DFT results

amorphous InGaZnO4 cooled from the melt at 3 K/ps, O atom (neighbours Ga at 1.90 Å (which has 4 O), Zn at 1.99 Å (4 O), Zn at 2.19 Å (5 O), In at 2.25 Å (6 O)), quenched, defect-free, sample ID 2, 1 eV broadening applied, energy calibrant: measured ZnO peak
functional: r²SCAN with half a core hole
remark: such values missed their lab check; a learned potential made the glass
onset of the O K-edge absorption (where the cross-section reaches 0.25 Mb): 532.22 eV
centroid of the O K-edge absorption (over 528 to 548 eV): 538.50 eV
peak energy of the O K-edge absorption (1st of 3 peaks): 534.0 eV
peak energy of the O K-edge absorption (2nd of 3 peaks): 536.6 eV
peak energy of the O K-edge absorption (3rd of 3 peaks): 538.1 eV

the reaction MoCl* + H* → Mo* + HCl* on Mo(111)
functional: harmonic transition-state theory on RPBE//rev-vdW-DF2
remark: freeing the products takes more than this barrier; the saddle is mainly another motion than the bond's breaking; a reactant or product has no intact minimum
log10 of the forward rate constant in s⁻¹ (200 °C, per site at unit coverages): -12.8
log10 of the forward rate constant in s⁻¹ (300 °C, per site at unit coverages): -8.0
log10 of the forward rate constant in s⁻¹ (400 °C, per site at unit coverages): -4.7

free pair of neutral magnesium and yttrium atoms, different orbitals for different spins, lowest state found
functional: scalar-relativistic ωB97M-V
remark: unlike r2SCAN's
net number of unpaired spins (2.8 Å apart): 1

acetic acid adsorbed on hydroxylated monoclinic HfO2(001), with 7.6 bridging OH per nm², 0.95 intact molecules per nm²
functional: r²SCAN+rVV10
remark: at best metastable, as a reacted form is lower in r2SCAN+rVV10
net Bader charge on the adsorbate: 0.00 e
vacuum level shift on adsorption: -0.57 eV